Relaxed structures from a DFT study of F on O's site in amorphous Ga-Zn oxide (Ga:Zn = 2:1)

They can include metastable forms and reference structures, such as a clean host or a free molecule. Learned potentials proposed many of the starting structures, and made any amorphous part.

A periodic cell (FGa48O95Zn24, charge +1), relaxed in r2SCAN:
168
Lattice="12.7984 0 0 0 12.7984 0 0 0 12.7984" pbc="T T T"
O 0.475 0.405 0.077
Ga 6.609 0.439 0.077
Ga 8.271 3.253 0.051
Ga 12.584 4.737 0.143
O 7.684 9.268 0.161
O 10.407 1.451 0.43
O 6.602 4.177 0.437
Zn 12.549 7.934 0.836
O 5.309 11.105 0.783
O 9.016 6.553 0.915
Ga 9.728 12.569 0.863
Ga 3.474 1.424 0.98
O 9.735 4.043 0.985
Ga 4.569 7.46 0.988
O 5.354 1.421 1.14
Zn 3.023 4.609 1.149
O 12.393 3.147 1.215
Zn 7.198 5.883 1.225
Zn 9.088 8.493 1.331
O 7.866 12.557 1.278
O 12.084 6.026 1.544
Ga 6.532 9.927 1.474
O 2.499 2.823 1.668
O 10.964 8.955 1.683
Ga 10.696 2.688 1.787
Ga 6.027 3.014 1.833
Zn 0.911 12.536 1.932
O 2.795 12.782 1.852
O 3.881 6.13 2.032
O 7.772 2.572 2.107
Zn 10.274 5.569 2.144
O 5.636 8.439 2.185
O 1.074 7.84 2.293
Zn 4.075 11.526 2.276
O 10.68 12.15 2.368
O 0.476 10.72 2.548
Ga 0.939 2.792 2.622
Ga 11.44 10.537 2.602
O 3.398 9.805 2.9
O 0.231 1.177 2.964
O 4.815 3.733 2.994
O 7.504 10.445 2.974
Ga 7.181 12.269 3.006
O 6.72 5.796 3.065
Ga 0.48 6.276 3.146
Ga 1.613 9.379 3.104
O 8.699 8.06 3.348
O 0.551 4.405 3.421
O 10.298 2.289 3.499
O 5.408 12.235 3.528
Ga 4.928 5.642 3.557
Zn 10.621 8.123 3.603
Ga 8.469 2.34 3.793
Ga 4.646 8.816 3.76
O 9.617 5.393 3.974
O 8.091 0.525 4.134
Zn 11.516 0.85 4.065
Ga 8.069 6.426 4.1
O 11.892 6.937 4.266
O 10.91 9.893 4.277
O 4.581 7.25 4.613
O 2.252 2.933 4.723
Ga 4.062 3.184 4.655
O 1.611 6.231 4.74
Zn 7.839 9.341 4.657
O 1.797 9.192 4.936
F 5.684 9.757 4.986
O 2.744 12.459 4.997
Ga 4.543 12.792 5.035
O 7.736 3.334 5.098
O 5.101 1.781 5.212
Ga 10.964 5.686 5.248
Ga 1.16 4.449 5.284
O 4.489 4.875 5.276
O 12.664 1.331 5.641
Zn 1.768 1.209 5.679
O 7.565 7.202 5.656
O 10.534 12.291 5.716
Zn 8.569 12.438 5.74
Zn 1.999 10.914 5.826
O 12.105 4.451 5.905
Ga 1.465 7.678 5.87
Ga 11.188 10.555 5.929
Ga 6.732 2.357 6.211
Ga 4.251 6.428 6.293
O 7.877 10.597 6.309
O 0.095 10.695 6.509
O 10.19 6.679 6.644
O 5.071 12.288 6.729
Ga 11.582 0.562 6.842
O 7.688 0.899 6.921
O 1.834 4.585 7.071
O 2.821 7.237 7.097
Ga 6.122 10.851 7.051
Ga 8.379 6.566 7.158
O 0.179 7.543 7.207
O 10.33 9.615 7.3
O 2.747 1.669 7.392
O 10.439 1.876 7.382
Zn 11.46 3.474 7.375
O 5.715 2.965 7.583
Ga 11.248 7.955 7.553
Zn 4.617 1.305 7.74
O 5.505 6.411 7.667
O 5.085 9.404 7.736
O 2.387 10.821 7.79
Zn 1.462 6.211 8.145
Ga 8.958 1.186 8.217
Ga 2.047 3.15 8.158
O 8.069 5.094 8.193
Ga 8.787 10.676 8.239
O 12.581 12.708 8.21
O 7.95 7.988 8.342
Ga 0.605 11.033 8.266
Zn 6.078 4.664 8.409
Ga 6.059 7.973 8.473
O 0.214 2.843 8.703
O 6.964 11.261 8.665
O 9.628 12.296 8.687
Ga 3.62 10.009 8.825
O 10.767 4.376 9.018
O 10.943 7.609 9.325
O 8.361 2.412 9.378
Ga 0.172 1.139 9.497
Ga 8.992 4.133 9.489
O 5.245 0.998 9.646
Ga 9.259 8.166 9.739
O 2.773 3.399 9.838
O 0.075 10.4 9.85
O 0.775 5.59 9.852
O 2.67 8.775 9.914
Ga 5.851 12.047 9.932
Ga 12.304 4.195 9.977
O 9.033 9.951 9.963
O 1.764 0.561 10.111
O 4.402 10.961 10.207
Zn 6.617 2.328 10.27
O 6.134 4.208 10.284
O 5.667 8.135 10.253
Zn 3.48 1.689 10.421
Zn 10.534 12.13 10.442
O 11.567 0.936 10.643
Zn 12.355 7.06 10.594
O 3.837 5.977 10.783
Ga 3.919 7.764 10.845
Ga 1.235 9.592 10.995
O 8.692 7.194 11.136
Ga 2.529 4.702 11.154
O 8.836 4.359 11.343
O 12.585 3.31 11.536
O 6.799 12.015 11.486
Zn 8.242 10.71 11.62
O 11.421 5.72 11.728
Zn 6.96 7.862 11.672
Ga 5.347 4.896 11.756
Ga 1.836 12.618 11.797
O 0.32 8.27 11.85
O 7.461 1.838 12.018
O 2.126 10.828 12.039
O 3.446 0.73 12.085
Ga 9.623 5.861 12.052
Zn 4.082 10.551 12.158
O 9.881 11.565 12.152
Ga 12.064 1.667 12.301
O 3.917 3.895 12.338
O 3.873 8.55 12.518
O 1.555 5.188 12.671
O 5.875 6.58 12.7

A periodic cell (FGa48O95Zn24, charge +1), relaxed in HSE06:
168
Lattice="12.7984 0 0 0 12.7984 0 0 0 12.7984" pbc="T T T"
Ga 8.263 3.276 0.02
O 0.475 0.419 0.091
Ga 6.625 0.464 0.076
Ga 12.57 4.735 0.138
O 7.678 9.267 0.162
O 10.403 1.436 0.415
O 6.604 4.177 0.437
Zn 12.553 7.929 0.839
O 5.287 11.071 0.794
Ga 9.721 12.552 0.837
O 9.01 6.547 0.905
Ga 3.476 1.412 0.991
O 9.719 4.03 0.973
Ga 4.567 7.448 0.983
O 5.355 1.428 1.127
Zn 3.02 4.605 1.149
O 12.371 3.143 1.217
Zn 7.193 5.88 1.228
Zn 9.091 8.487 1.327
O 7.86 12.556 1.273
O 12.085 6.012 1.545
Ga 6.523 9.915 1.472
O 2.51 2.816 1.673
O 10.967 8.946 1.682
Ga 10.667 2.671 1.763
Ga 6.03 3.014 1.829
O 2.794 12.772 1.852
O 3.888 6.123 2.03
Zn 0.905 12.54 1.951
O 7.764 2.564 2.11
Zn 10.27 5.558 2.129
O 5.625 8.43 2.178
O 1.074 7.833 2.3
Zn 4.072 11.517 2.288
O 10.678 12.117 2.308
O 0.48 10.71 2.536
Ga 0.932 2.802 2.584
Ga 11.447 10.534 2.586
O 3.392 9.797 2.92
O 0.266 1.191 3.002
O 4.829 3.732 3
O 7.484 10.439 2.972
Ga 7.177 12.26 2.997
O 6.721 5.807 3.069
Ga 0.475 6.273 3.148
Ga 1.608 9.373 3.107
O 8.705 8.063 3.349
O 0.595 4.406 3.406
O 10.288 2.294 3.481
O 5.408 12.247 3.527
Ga 4.933 5.641 3.555
Zn 10.628 8.141 3.607
Ga 8.46 2.32 3.785
Ga 4.646 8.804 3.752
O 9.618 5.4 3.966
O 8.092 0.508 4.123
Zn 11.576 0.998 4.144
Ga 8.078 6.431 4.093
O 11.88 6.925 4.253
O 10.94 9.905 4.271
O 4.572 7.245 4.607
Ga 4.075 3.193 4.659
O 1.593 6.232 4.747
Zn 7.82 9.331 4.66
O 2.274 2.947 4.761
O 1.772 9.195 4.938
Ga 4.551 0.001 5.035
F 5.686 9.736 4.976
O 2.756 12.467 5.021
O 7.75 3.314 5.094
O 5.105 1.787 5.217
Ga 10.963 5.681 5.24
Ga 1.166 4.449 5.283
O 4.495 4.882 5.273
O 7.581 7.201 5.649
Zn 1.794 1.226 5.699
O 12.682 1.356 5.724
O 10.544 12.287 5.743
Zn 8.585 12.441 5.734
Zn 2.005 10.911 5.833
O 12.1 4.435 5.878
Ga 1.465 7.68 5.868
Ga 11.202 10.555 5.926
Ga 6.74 2.355 6.208
Ga 4.252 6.432 6.287
O 7.874 10.605 6.334
O 0.099 10.721 6.517
O 10.194 6.669 6.64
O 5.084 12.299 6.724
Ga 11.582 0.535 6.88
O 7.702 0.905 6.911
O 1.811 4.583 7.082
O 2.819 7.231 7.085
Ga 6.127 10.873 7.078
Ga 8.386 6.563 7.151
O 0.173 7.549 7.196
O 10.337 9.607 7.282
O 2.754 1.68 7.426
O 10.448 1.865 7.391
Zn 11.48 3.458 7.366
Ga 11.244 7.952 7.547
O 5.734 2.965 7.58
Zn 4.628 1.314 7.74
O 5.502 6.419 7.659
O 5.098 9.42 7.751
O 2.393 10.814 7.799
Zn 1.443 6.214 8.136
Ga 8.96 1.19 8.211
Ga 2.045 3.16 8.172
O 8.079 5.093 8.184
Ga 8.78 10.69 8.23
O 12.579 12.691 8.243
O 7.945 7.97 8.338
Ga 0.614 11.023 8.272
Zn 6.089 4.67 8.403
Ga 6.059 7.973 8.469
O 0.219 2.835 8.717
O 6.961 11.298 8.68
O 9.625 12.3 8.678
Ga 3.626 10.012 8.835
O 10.776 4.365 9.01
O 10.932 7.614 9.315
O 8.368 2.416 9.371
Ga 0.182 1.135 9.505
Ga 9.005 4.132 9.474
O 5.236 1.005 9.654
Ga 9.252 8.171 9.724
O 0.751 5.594 9.844
O 0.084 10.367 9.839
O 2.755 3.398 9.855
O 2.68 8.78 9.921
O 9.004 9.948 9.939
Ga 5.84 12.061 9.949
Ga 12.308 4.189 9.973
O 1.758 0.55 10.13
O 5.663 8.125 10.245
O 4.406 10.961 10.213
Zn 6.619 2.34 10.253
O 6.127 4.217 10.281
Zn 3.463 1.675 10.421
Zn 10.538 12.136 10.429
O 11.581 0.928 10.647
Zn 12.342 7.06 10.594
O 3.83 5.976 10.783
Ga 3.921 7.758 10.841
Ga 1.235 9.584 10.999
O 8.695 7.215 11.132
Ga 2.541 4.696 11.167
O 8.834 4.379 11.323
O 12.546 3.313 11.542
O 6.78 12.026 11.502
Zn 8.223 10.71 11.609
O 11.41 5.733 11.74
Zn 6.957 7.859 11.669
Ga 5.346 4.903 11.751
O 0.32 8.266 11.849
Ga 1.83 12.617 11.817
O 7.465 1.853 12.008
Ga 9.615 5.877 12.038
O 2.116 10.828 12.035
O 3.427 0.74 12.096
O 9.859 11.567 12.12
Zn 4.069 10.534 12.161
Ga 12.057 1.661 12.298
O 3.925 3.911 12.343
O 3.869 8.53 12.514
O 1.544 5.16 12.667
O 5.874 6.575 12.696

A periodic cell (FGa48O95Zn24, charge -1), relaxed in r2SCAN:
168
Lattice="12.7984 0 0 0 12.7984 0 0 0 12.7984" pbc="T T T"
O 9.337 3.887 0.006
Ga 12.701 4.706 0
Ga 6.663 0.447 0.065
O 0.454 0.45 0.271
O 7.7 9.233 0.269
O 6.584 4.08 0.37
O 10.35 1.373 0.632
Zn 12.573 7.979 0.845
O 5.261 11.002 0.849
Ga 9.649 12.479 0.94
Ga 3.542 1.433 1.027
O 12.326 3.188 1.039
O 9.208 6.33 1.037
Ga 4.666 7.404 1.032
O 5.437 1.442 1.145
Zn 3.031 4.579 1.113
Zn 7.366 5.687 1.2
O 12.277 6.042 1.344
Zn 9.144 8.319 1.286
O 7.81 12.591 1.391
Ga 9.602 2.814 1.452
O 2.487 2.807 1.63
Ga 6.564 9.944 1.575
O 10.991 8.911 1.71
Ga 6.226 2.953 1.883
O 2.823 0.04 1.974
O 3.902 6.072 2.034
Zn 10.617 5.488 2.199
O 5.646 8.415 2.243
Zn 0.915 12.677 2.163
Zn 4.136 11.57 2.337
O 7.962 2.688 2.405
Ga 0.81 2.878 2.367
O 0.996 7.943 2.409
O 10.521 11.953 2.414
Ga 11.485 10.497 2.637
O 0.506 10.809 2.596
O 10.273 3.756 2.862
O 3.4 9.831 2.947
O 4.893 3.65 2.975
O 6.743 5.764 3.026
Ga 0.482 6.283 3.072
O 7.465 10.377 3.109
O 0.214 1.372 3.169
Ga 1.616 9.469 3.187
O 0.829 4.471 3.278
O 8.721 7.984 3.349
Ga 7.407 12.261 3.355
Ga 4.957 5.571 3.535
Zn 10.603 8.135 3.646
O 5.482 12.291 3.559
O 11.499 6.483 3.831
Ga 4.638 8.809 3.783
Ga 8.777 3.351 4.117
Ga 7.967 6.489 4.152
Zn 11.559 1.747 4.266
O 11.22 9.757 4.359
Ga 4.122 3.139 4.634
O 4.594 7.213 4.603
O 9.172 5.199 4.746
O 9.804 1.975 4.779
O 2.321 2.96 4.808
O 1.372 6.329 4.791
Zn 7.769 9.331 4.79
Zn 8.838 0.293 5.044
O 7.176 3.448 4.984
O 1.816 9.261 5.02
O 2.72 12.476 4.992
Ga 4.544 12.724 5.038
F 5.546 9.786 5.066
Ga 1.222 4.466 5.223
O 4.463 4.858 5.256
Ga 10.888 5.591 5.335
O 4.983 1.724 5.417
Zn 1.77 1.246 5.648
O 12.133 4.351 5.732
O 7.482 7.389 5.673
O 12.686 1.529 5.932
Ga 1.51 7.745 5.937
Zn 2.007 10.983 5.913
O 10.433 12.217 5.926
Ga 11.183 10.558 5.981
Ga 6.672 2.329 6.253
Ga 4.315 6.406 6.293
O 0.095 10.93 6.546
O 10.268 6.802 6.621
O 7.814 10.292 6.553
O 7.776 0.915 6.694
O 4.996 12.164 6.735
Ga 11.617 0.422 6.918
Ga 8.43 6.575 7.027
O 1.799 4.563 7.062
O 2.871 7.203 7.087
Ga 6.115 10.793 7.112
Zn 11.739 3.217 7.21
O 0.225 7.59 7.266
O 2.687 1.579 7.423
O 10.409 9.618 7.382
O 10.584 1.765 7.649
Ga 11.298 8.002 7.649
Zn 4.512 1.117 7.699
O 5.505 6.334 7.72
O 5.791 2.812 7.814
O 8.093 4.931 7.756
O 5.104 9.314 7.833
O 2.403 10.789 7.861
Ga 8.95 1.111 8.084
Ga 2.058 3.106 8.136
Zn 1.495 6.191 8.136
Ga 8.719 10.671 8.237
Ga 0.615 11.06 8.344
Zn 6.198 4.635 8.438
O 12.515 12.678 8.428
O 7.985 7.701 8.47
Ga 6.115 7.893 8.528
O 0.273 2.804 8.726
O 10.934 4.403 8.734
O 6.886 11.356 8.711
O 9.493 12.28 8.8
Ga 3.624 9.92 8.871
Ga 9.159 4.112 9.024
O 8.382 2.431 9.227
O 10.951 7.546 9.381
O 5.049 0.83 9.615
Ga 0.086 1.189 9.666
Zn 6.467 2.169 9.755
O 2.865 3.36 9.777
O 0.855 5.576 9.841
Ga 9.268 8.079 9.837
O 0.126 10.138 9.78
Ga 12.308 4.212 9.929
O 8.858 9.843 9.93
O 2.714 8.658 9.951
Ga 5.777 11.959 10.032
O 1.663 0.528 10.272
O 5.756 8.037 10.322
O 4.37 10.822 10.302
O 6.219 4.087 10.4
Zn 3.385 1.616 10.479
Zn 10.305 12.399 10.536
Zn 12.392 7.036 10.613
O 8.68 4.807 10.657
O 3.913 5.906 10.762
O 11.503 1.031 10.856
Ga 3.995 7.701 10.887
Ga 1.288 9.523 11.009
Ga 2.525 4.654 11.072
O 12.791 3.253 11.406
O 8.916 7.356 11.46
O 11.462 5.541 11.558
Zn 8.206 10.614 11.625
O 6.734 11.904 11.579
O 7.29 1.745 11.678
Ga 7.811 3.488 11.735
Ga 5.269 4.86 11.783
Zn 7.051 7.818 11.755
O 0.377 8.21 11.874
Ga 9.665 5.664 12.016
Ga 1.775 12.604 11.97
O 2.084 10.789 12.095
O 3.434 0.667 12.165
O 9.776 11.576 12.156
O 3.875 3.803 12.296
Zn 4.042 10.474 12.253
Ga 12.033 1.775 12.532
O 1.649 5.236 12.595
O 3.888 8.449 12.565
O 5.956 6.506 12.749

A periodic cell (FGa48O95Zn24, charge -1), relaxed in HSE06:
168
Lattice="12.7984 0 0 0 12.7984 0 0 0 12.7984" pbc="T T T"
O 9.32 3.901 0.019
Ga 6.679 0.464 0.064
O 0.452 0.449 0.269
O 7.696 9.229 0.268
O 6.58 4.08 0.369
O 10.346 1.382 0.631
Zn 12.58 7.975 0.85
O 5.245 10.971 0.858
Ga 9.653 12.486 0.936
Ga 3.542 1.421 1.036
O 12.343 3.184 1.035
O 9.2 6.34 1.021
Ga 4.663 7.391 1.027
O 5.438 1.445 1.135
Zn 3.027 4.574 1.107
Zn 7.364 5.681 1.205
O 12.282 6.035 1.345
Zn 9.144 8.323 1.297
Ga 9.588 2.816 1.449
O 7.816 12.598 1.384
O 2.501 2.802 1.639
Ga 6.555 9.928 1.571
O 10.995 8.914 1.713
Ga 6.222 2.951 1.88
O 2.829 0.03 1.974
O 3.91 6.061 2.031
Zn 10.611 5.498 2.185
O 5.634 8.404 2.235
Zn 0.918 12.672 2.161
Zn 4.135 11.556 2.348
O 7.953 2.686 2.401
Ga 0.819 2.878 2.363
O 0.997 7.932 2.416
O 10.531 11.948 2.394
Ga 11.489 10.497 2.635
O 0.508 10.798 2.592
O 10.253 3.77 2.844
O 4.906 3.649 2.984
O 6.746 5.774 3.031
O 3.393 9.817 2.965
Ga 0.473 6.273 3.074
O 7.45 10.366 3.103
O 0.225 1.375 3.162
Ga 1.61 9.459 3.189
O 0.832 4.466 3.279
Ga 7.402 12.25 3.348
O 8.733 7.98 3.353
Ga 4.964 5.568 3.533
Zn 10.614 8.144 3.648
O 5.479 12.287 3.566
O 11.493 6.482 3.828
Ga 4.638 8.796 3.777
Ga 8.783 3.346 4.11
Ga 7.977 6.489 4.152
Zn 11.581 1.736 4.279
O 11.224 9.768 4.358
Ga 4.129 3.146 4.638
O 4.588 7.205 4.596
O 9.814 1.971 4.748
O 9.174 5.197 4.742
O 2.331 2.972 4.817
O 1.356 6.322 4.792
Zn 7.76 9.331 4.8
Zn 8.854 0.291 5.04
O 7.196 3.442 4.991
O 1.788 9.259 5.022
O 2.733 12.475 5.015
Ga 4.551 12.729 5.044
F 5.541 9.764 5.061
Ga 1.215 4.462 5.223
O 4.473 4.861 5.254
Ga 10.886 5.587 5.329
O 4.989 1.729 5.411
Zn 1.79 1.256 5.658
O 12.127 4.348 5.73
O 7.497 7.387 5.669
O 12.699 1.518 5.937
Ga 1.506 7.738 5.931
Zn 2.009 10.974 5.921
O 10.454 12.216 5.928
Ga 11.196 10.559 5.983
Ga 6.679 2.322 6.247
Ga 4.315 6.406 6.286
O 10.27 6.792 6.62
O 7.805 10.296 6.573
O 0.098 10.942 6.559
O 7.787 0.918 6.688
O 5.011 12.176 6.737
Ga 11.63 0.418 6.922
Ga 8.435 6.58 7.029
O 1.783 4.556 7.064
O 2.866 7.192 7.071
Ga 6.118 10.808 7.137
Zn 11.74 3.217 7.217
O 0.221 7.59 7.255
O 2.699 1.597 7.434
O 10.415 9.61 7.365
O 10.585 1.759 7.629
Ga 11.296 7.997 7.641
Zn 4.522 1.127 7.703
O 5.503 6.345 7.712
O 5.803 2.812 7.805
O 8.098 4.945 7.767
O 5.108 9.33 7.85
O 2.406 10.794 7.873
Ga 8.959 1.107 8.075
Ga 2.052 3.111 8.144
Zn 1.474 6.187 8.122
Ga 8.712 10.681 8.245
Zn 6.203 4.64 8.426
Ga 0.622 11.071 8.35
O 12.52 12.683 8.435
O 7.979 7.706 8.464
Ga 6.112 7.897 8.525
O 0.272 2.802 8.735
O 10.93 4.39 8.74
O 6.884 11.377 8.727
O 9.494 12.28 8.798
Ga 3.625 9.931 8.884
Ga 9.157 4.105 9.024
O 8.385 2.426 9.21
O 10.944 7.56 9.374
O 5.053 0.84 9.623
Ga 0.086 1.191 9.673
Zn 6.473 2.182 9.751
O 2.849 3.363 9.786
O 0.836 5.581 9.834
Ga 9.262 8.085 9.826
O 0.134 10.151 9.783
Ga 12.307 4.214 9.927
O 8.846 9.844 9.926
O 2.719 8.673 9.961
Ga 5.772 11.972 10.047
O 1.657 0.53 10.278
O 5.748 8.033 10.315
O 4.375 10.83 10.308
O 6.224 4.098 10.399
Zn 3.377 1.61 10.478
Zn 10.321 12.39 10.533
Zn 12.38 7.036 10.614
O 8.689 4.785 10.66
O 3.911 5.91 10.757
O 11.513 1.021 10.862
Ga 3.993 7.7 10.883
Ga 1.281 9.527 11.013
Ga 2.537 4.656 11.077
O 12.756 3.255 11.405
O 8.9 7.341 11.431
O 11.454 5.549 11.568
Zn 8.202 10.623 11.632
O 6.724 11.915 11.592
O 7.297 1.756 11.677
Ga 7.809 3.494 11.742
Ga 5.274 4.867 11.776
Zn 7.045 7.811 11.752
O 0.363 8.22 11.871
Ga 9.659 5.666 12.009
Ga 1.769 12.607 11.972
O 2.077 10.794 12.09
O 3.414 0.68 12.172
O 9.77 11.584 12.154
O 3.881 3.822 12.291
Zn 4.031 10.459 12.255
Ga 12.03 1.773 12.536
O 1.642 5.218 12.585
O 3.886 8.431 12.562
O 5.952 6.5 12.744
Ga 12.694 4.702 12.794

A periodic cell (Ga48O96Zn24), relaxed in r2SCAN:
168
Lattice="12.7984 0 0 0 12.7984 0 0 0 12.7984" pbc="T T T"
Ga 12.728 4.67 0.032
O 5.98 6.537 0.01
O 0.462 0.4 0.246
O 7.713 9.213 0.189
O 6.579 4.113 0.386
O 10.38 1.354 0.641
Zn 9.447 8.329 0.634
Zn 12.663 7.917 0.863
Ga 9.703 12.465 0.944
Ga 3.564 1.394 1.042
O 12.366 3.143 1.048
O 9.22 6.338 1.04
O 5.474 1.428 1.145
Zn 3.042 4.539 1.119
Ga 4.673 7.41 1.119
O 7.838 0.048 1.236
O 5.456 11.037 1.156
Zn 7.37 5.728 1.274
Ga 9.595 2.8 1.417
O 12.269 6.007 1.356
O 10.991 8.86 1.642
Ga 6.689 9.667 1.635
O 2.518 2.762 1.658
Ga 6.205 2.993 1.889
O 2.792 12.751 1.868
O 3.906 6.036 2.04
Zn 0.88 12.608 2.123
Zn 10.594 5.501 2.231
O 7.944 2.736 2.361
Ga 0.835 2.839 2.392
O 1.028 7.877 2.432
O 5.675 8.344 2.381
O 10.545 11.893 2.408
Zn 3.929 11.443 2.476
Ga 6.706 12.134 2.486
Ga 11.512 10.43 2.622
O 0.536 10.731 2.562
O 10.283 3.743 2.816
O 4.882 3.636 3.003
O 7.572 10.594 2.968
O 6.73 5.744 3.085
Ga 0.434 6.249 3.108
O 3.413 9.717 3.072
O 0.273 1.305 3.17
O 0.784 4.429 3.297
Ga 1.607 9.39 3.253
O 5.31 12.534 3.517
Ga 4.935 5.583 3.576
Zn 10.405 8.122 3.552
O 8.535 8.098 3.685
O 11.44 6.516 3.834
Ga 8.777 3.341 4.037
Ga 4.761 8.875 4.019
Zn 11.567 1.61 4.221
Ga 7.853 6.496 4.315
O 11.306 9.637 4.31
O 9.725 1.76 4.372
O 4.524 7.195 4.644
Ga 4.122 3.138 4.669
O 9.147 5.176 4.672
O 2.318 2.944 4.801
O 1.32 6.282 4.813
Zn 7.698 9.522 4.772
O 7.24 3.315 4.999
O 2.716 12.423 4.968
O 1.672 9.252 5.095
O 5.747 9.921 5.11
Ga 4.518 12.733 5.135
Ga 1.17 4.422 5.236
O 4.516 4.833 5.305
Ga 10.846 5.555 5.313
Zn 9.087 0.478 5.543
O 4.964 1.732 5.501
Zn 1.768 1.222 5.594
O 12.068 4.282 5.717
O 12.682 1.458 5.898
O 7.223 7.099 5.901
Ga 11.242 10.406 5.95
O 10.504 12.078 5.888
Ga 1.521 7.681 5.963
Zn 1.998 10.966 5.958
Ga 6.647 2.33 6.322
Ga 4.38 6.394 6.343
O 7.898 10.363 6.579
O 0.07 11.106 6.583
O 10.235 6.682 6.673
O 7.745 0.898 6.822
O 4.985 12.15 6.789
Ga 11.744 0.244 6.894
Ga 6.038 10.633 6.924
O 1.745 4.506 7.064
Ga 8.411 6.507 7.122
O 2.884 7.15 7.098
Zn 11.722 3.118 7.208
O 10.5 1.629 7.347
O 0.257 7.499 7.313
O 2.649 1.53 7.407
O 10.539 9.5 7.362
Ga 11.321 7.873 7.647
Zn 4.464 1.082 7.739
O 8.078 4.852 7.804
O 5.79 2.816 7.876
O 5.407 6.293 7.887
O 5.062 9.232 7.856
O 2.378 10.732 7.896
Ga 2.046 3.061 8.133
Ga 8.989 1.139 8.225
Zn 1.538 6.136 8.154
Ga 8.562 10.749 8.296
Ga 0.614 11.063 8.416
Zn 6.19 4.645 8.496
O 12.456 12.658 8.541
O 7.996 7.644 8.573
Ga 6.116 7.86 8.568
O 0.26 2.748 8.726
O 6.757 11.257 8.659
O 10.96 4.312 8.755
Ga 3.62 9.873 8.904
O 9.429 12.288 8.903
Ga 9.185 4.169 9.084
O 8.446 2.481 9.3
O 10.976 7.496 9.411
O 5.035 0.842 9.625
Ga 0.119 1.178 9.737
Zn 6.458 2.2 9.723
O 2.874 3.376 9.761
Ga 9.326 8.126 9.844
Ga 12.344 4.173 9.944
O 0.9 5.533 9.873
O 8.845 9.871 9.94
O 0.167 10.214 9.909
O 2.728 8.634 10.022
Ga 5.706 11.943 9.964
O 1.709 0.529 10.308
O 4.338 10.804 10.346
O 5.784 8.049 10.365
Zn 3.402 1.671 10.534
O 6.232 4.133 10.454
Zn 12.444 7.013 10.628
Zn 10.398 12.311 10.575
O 8.665 4.969 10.666
O 11.493 1.024 10.877
O 3.908 5.951 10.897
Ga 4.04 7.75 10.98
Ga 2.516 4.668 11.072
Ga 1.351 9.533 11.086
O 0.048 3.208 11.41
O 7.294 1.836 11.559
O 11.509 5.498 11.563
O 9.078 7.469 11.557
Zn 8.121 10.678 11.591
O 6.611 11.918 11.574
Ga 7.776 3.595 11.701
Zn 7.093 7.747 11.728
Ga 5.248 4.881 11.842
O 0.416 8.194 11.893
Ga 1.839 12.578 11.997
Ga 9.728 5.636 12.051
O 3.516 0.639 12.169
O 2.177 10.776 12.187
O 9.743 11.522 12.18
O 3.875 3.755 12.284
Zn 4.172 10.571 12.353
Ga 12.062 1.752 12.544
O 1.664 5.216 12.627
Ga 6.645 0.597 12.678
O 9.346 3.852 12.743
O 4.029 8.553 12.651
